DFT results

crystal & symmetry & case & method & high-frequency dielectric constant with the band gap corrected to the HSE06 value & static relative permittivity ε$_{r}$ with the bandgap opened to match HSE06 \\
\hline
ZrSe$_{3}$ & P2$_{1}$/m & - & PBEsol, with the gap widened to HSE06's & 9.4 & 13.2 \\
Mg$_{2}$CdTe$_{3}$ & Cc & - & PBEsol, with the gap widened to HSE06's & 5.5 & 8.2 \\
Al$_{5}$As$_{3}$Se$_{3}$ & Cm & carriers: both & PBEsol, with the gap widened to HSE06's & 6.8 & 9.5 \\
AgCd$_{2}$InS$_{4}$ & I$\bar{4}$2m & - & PBEsol, with the gap widened to HSE06's & 5.7 & 9.2 \\
SrZn$_{2}$O$_{3}$ & Immm & - & PBEsol, with the gap widened to HSE06's & 4.0 & 27.3 \\
Al5C3N & P63/mmc & - & PBEsol, with the gap widened to HSE06's & 6.4 & 17.2 \\
K$_{4}$BeAs$_{2}$ & R$\bar{3}$m & - & PBEsol, with the gap widened to HSE06's & 4.2 & 8.1 \\
spinel MgIn$_{2}$S$_{4}$ & - & - & PBEsol, with the gap widened to HSE06's & 5.6 & 11.8 \\
ordered Cd$_{0.5}$Zn$_{0.5}$Se & P$\bar{4}$m2 & - & PBEsol, with the gap widened to HSE06's & 6.2 & 9.9 \\
In3AlO6 & R3 & carriers: holes & PBEsol, with the gap widened to HSE06's & 4.0 & 12.6 \\
tolovkite (IrSbS) & P2$_{1}$3 & - & PBEsol, with the gap widened to HSE06's & 13.7 & 18.9 \\
MgAl$_{2}$SiN$_{4}$ & I$\bar{4}$2m & - & PBEsol, with the gap widened to HSE06's & 4.1 & 8.0 \\